Computed values

HSE06 predicts that the copper-lithium pair (CuZn–LiZn) in wurtzite ZnO (charge -1, spin 1/2, about Cs symmetry, nucleus: Zn with 4 O at 1.97 to 1.98 Å, 3.25 Å from the atom with the most spin, mean of 2 alike) (remark: the isotropic part lacks core polarization) has a smallest-magnitude principal value of the ⁶⁷Zn hyperfine tensor of 0.44 MHz, a zinc-67 hyperfine interaction along the principal axis of intermediate coupling strength of 0.77 MHz and a largest-magnitude principal value of the ⁶⁷Zn hyperfine tensor of 1.52 MHz.